Compound  Symmetry  System  Method  Remark  WF [eV]
HT-TiPtGe  Pnma  (010) surface, 3.9 Å film  DFT-PBEsol  -  4.50
hexagonal Rh2Sr (10-10)  P6_3/mmc, no. 194  4.7 Å film  DFT-HSE06  doubtful  2.41